Simulation summary

formula & space group & case & functional & remark & result \\
\hline
Ni$_{2}$Co$_{7}$Ir(100) slab & C2/m & 6.2 Å thick film & PBEsol+SOC & - & DOS near E$_{F}$ (about ±0.2 eV) 1.336 states/eV per atom; maximum local spin moment 1.840 μB; maximum on-site orbital magnetic moment (absolute value) 0.137 μB \\
VTa$_{2}$C$_{2}$(11$\bar{2}$0) slab & R$\bar{3}$m & 4.6 Å thick film & DFT-HSE06 & - & DOS near E$_{F}$ (about ±0.2 eV) 0.562 states/eV per atom \\
Fe6Co5Ni & - & (10-10) film, about 10 Å thick ({211} on the underlying cubic axes), with Ru for the outermost Fe & DFT-PBEsol & doubtful: the cells may differ in a second way, such as a distortion that only some of them made, so their differences needn't come from the stated change & DOS near E$_{F}$ (about ±0.2 eV) 0.986 states/eV per atom; spin polarisation in the vicinity of the Fermi level -14.36 % \\
Zr$_{2}$Ge & - & (100) film, approximately 8 Å thick, with Sb on the outermost Ge sites & DFT-r2SCAN & - & DOS near E$_{F}$ (about ±0.2 eV) 1.020 states/eV per atom \\